zincblende GaAs [No. 216], As vacancy neighboring As-site C, charge +1, spin 1/2, about Cs symmetry, nucleus: Ga with 4 As at 2.45 to 2.47 Å, 3.99 Å from the atom with the most spin by HSE06 (remark: this charge is never the stable one) => net unpaired spin inside the atomic Voronoi polyhedron 0.015 electrons, net s-electron spin within the atom's projector augmented-wave sphere 0.003 electrons, p-projected spin magnetization within the atom's PAW sphere 0.008 electrons, integrated d spin density inside the atomic PAW sphere 0.002 electrons
gaseous AlMe3(SMe2), name: (dimethyl sulfide)trimethylaluminium by binary-encounter-Bethe (BEB) theory on G0W0 levels//ωB97X-D3(BJ) (remark: not checked against measurements) => total ionization cross section at an incident electron energy of 10 eV 0.229 Å², total ionization cross section at an incident electron energy of 12 eV 1.25 Å², total ionization cross section at an incident electron energy of 15 eV 4.04 Å², total ionization cross section at an incident electron energy of 20 eV 9.70 Å², total ionization cross section at an incident electron energy of 30 eV 17.5 Å², total ionization cross section at an incident electron energy of 50 eV 23.1 Å²
gaseous Ti(NMe2)3(OSiH3), name: tris(dimethylamido)(siloxo)titanium by PBE0-D3(BJ)//ωB97X-D3(BJ) (remark: not checked against measurements) => ionisation energy (vertical) 7.58 eV, first adiabatic ionization energy 6.87 eV, EA_ad 0.48 eV, VDE (anion) 1.16 eV
Zr diffusion along the (10-11)[1-210] symmetric tilt grain boundary in hcp Ru by RPBE (remark: the same calculation in r2SCAN missed its lab check) => solute segregation energy from the preferred site in bulk ruthenium (negative for binding) -0.55 eV
short-circuited Ru(0001)/HfO2(111)/Ru(0001) capacitor with a polar Pca2_1 film, 6 cation planes thick, hcp Ru strained to fit the film, abrupt single-domain model, polarization counted from cubic fluorite, with 1/2 O removed and 1/2 N added for each outermost cation at its top interface, at the top electrode by TASK on r2SCAN+rVV10 geometries (remark: the same calculation in r2SCAN+rVV10 missed its lab check; includes any change in the interface's bonding) => change in electron barrier height on polarisation reversal (pointing away from the electrode minus towards it) 0.12 eV
GeH4 adsorbed on chlorinated rutile TiO2(110), with 2.6 terminal Cl and 2.6 bridging Cl per nm², coverage 0.87 per nm², intact by r2SCAN+rVV10 (remark: not checked against measurements; depends on the slab's thickness; at best metastable, as a reacted form is lower in r2SCAN+rVV10) => adsorption energy, defined as E(adsorbate/surface) − E(surface) − E(free adsorbate) -0.57 eV
clean Rh(111) surface, Si atom (in Cl2Si; bonded to 2 Cl, and to 3 Rh of the surface) of reacted SiHCl3 (split into Cl2Si (on Rh), H (on Rh) and Cl (on Rh)), coverage 1.01 × 10¹⁴ cm⁻² by r2SCAN ΔSCF on r2SCAN+rVV10 geometries (remark: not checked against measurements; other products may be lower) => Si 2p3/2 CLS after adding the surface's pre-adsorption work function (ref. Si bonded to H and 3 Cl in SiHCl3 gas) -4.05 eV, initial-state part of the Si 2p3/2 shift (relative to Si bonded to H and 3 Cl in gaseous SiHCl3, after adding the adsorbate-free surface's work function) -0.70 eV, final-state (screening) part of the Si 2p3/2 shift (relative to Si bonded to H and 3 Cl in gaseous SiHCl3, after adding the adsorbate-free surface's work function) -3.35 eV
Si2N2O [Cmc21], vanadium (V, which isn't a vacancy) on Si's site, in its lowest form at each charge by r²SCAN (remark: the supercell may bias an open shell's anisotropy; not checked against measurements) => lowest principal elastic dipole moment at charge 0 (positive sign: defect expands the lattice) 2.4 eV, intermediate principal elastic dipole component, charge 0 (sign convention: positive = expansive) 6.8 eV, elastic dipole tensor, max. principal value (q = 0, > 0 for expansion) 8.6 eV
monoclinic YAl3N4 [No. 8], Y-site Ag, ordered phase of the alloy by HSE06 (remark: a further charge may be stable) => highest thermodynamically stable charge state 2 e, minimum stable charge state -2 e
Ga2O3(010) (β phase) after fluorination, 2.9 terminal and 8.7 bridging F atoms per nm², surface Ga atom (bonded to 2 O and 2 F, and to 2 Cl of the adsorbate; 0.9 Å below the adsorbate-free surface's top heavy atom) beside reacted HfCl4 (split into Cl3Hf (on F and Ga) and Cl (on Ga)), coverage 0.73 × 10¹⁴ cm⁻² by r2SCAN ΔSCF on r2SCAN+rVV10 geometries (remark: its lab check passed, but had no case like this; the surface is metastable, as it has a lower form; other products may be lower) => ΔBE(Ga 2p3/2) vs. the substrate peak 0.78 eV, ΔBE_initial(Ga 2p3/2) vs. substrate peak 0.67 eV, final-state contribution to the Ga 2p3/2 core-level shift relative to the substrate peak 0.11 eV
2H-WSe2 (P63/mmc) with a substitutional S_Se density of 6.7×10²⁰ cm⁻³ (2.08% of the Se sublattice), bulk layered material, ordered neutral dopants, lattice constants fixed at pristine r2SCAN+rVV10 values, SOC neglected by HSE06 on r2SCAN+rVV10 geometries (remark: not checked against measurements) => energy of the conduction valley at 0.25 of the way from K to H relative to the band edge in the undoped host 0.256 eV, doping-induced change in the energy of the electron valley at 0.25 along the K→H line above the conduction band edge -0.020 eV, energy depth of the K valence valley under the valence band edge, undoped host 0.190 eV, change upon doping in how far the K valence valley lies below the VBM 0.012 eV
adsorbed H2O2 on Ir(111) with preadsorbed CO at 7.8 per nm², cell cross-section 1.03 nm^2 by rev-vdW-DF2 (remark: this method missed its lab check on clean surfaces; it binds differently on the clean surface) => ΔE_ads relative to the clean surface (positive = weaker adsorption) 0.28 eV
amorphous In-Ga oxide (In:Ga = 1:5), O atom (bonded to 3 Ga; to 2 Ga without the defect; 3.30 Å from the defect) at interstitial H (charge -1; as a hydroxyl; nearest metals Ga at 2.3 Å, Ga at 2.5 Å, Ga at 2.6 Å, Ga at 2.7 Å and Ga at 2.9 Å) by r²SCAN (remark: such values missed their lab check; a learned potential made the glass; metals trap two of the electrons, and in HSE06 such forms are almost never as stable as charge +1; includes a lasting rearrangement of the glass) => C_Q (e²qQ/h) of ¹⁷O 4.61 MHz, electric-field-gradient (EFG) asymmetry η 0.73
tetragonal Hf0.5Zr0.5O2:Y,P (P42/nmc, 6.25% Y and 6.25% P relative to all cations), zero pressure, one Hf14Zr14Y2P2O64 SQS by r2SCAN+rVV10 (remark: this method missed its lab check; the tetragonal cell is distorted, and is tetragonal only on average; linear only in small fields) => average low-frequency dielectric constant at constant strain 39.3, smallest eigenvalue of the static ε_r tensor at zero strain change 23.7, intermediate principal static dielectric constant at constant strain 37.5, largest principal static ε_r at constant strain 56.6
amorphous ternary oxide containing gallium and zinc in a mole ratio of 1 to 1, O atom (bonded to 1 Ga and 2 Zn; 3.90 Å from the defect) at interstitial H (charge +1; as a hydroxyl; nearest metals Ga at 2.4 Å, Ga at 2.4 Å, Zn at 2.5 Å, Zn at 2.6 Å and Zn at 2.9 Å) by r²SCAN (remark: such values missed their lab check; a learned potential made the glass; the sign means little, as η is near 1) => C_Q (e²qQ/h) of ¹⁷O 4.50 MHz, electric-field-gradient (EFG) asymmetry η 0.94
H/Si(111) (1 ML, one H on each top Si), F atom (in C2H2F3O2; bonded to C; one of 3 alike) of reacted CF3COOH (turned into C2H2F3O2 (with H from the slab, on Si)), coverage 0.87 × 10¹⁴ cm⁻² by HSE06 ΔSCF on r2SCAN+rVV10 geometries (remark: other products may be lower) => BE(F 1s) relative to E_vac of the surface prior to adsorption (single-line experimental calibration) 692.82 eV